First-principles data

- α-tellurium(IV) oxide, point defect Clᵢ: DD-RSH-CAM (remark: this charge state isn't settled) minimum Cl–O interatomic distance in charge state +3 1.62 Å